r2SCAN meta-GGA run on B8 Cr1 Fe1 La2 (No. 38) finished: mean distance from Fe to its 11 nearest neighbours = 2.335 Å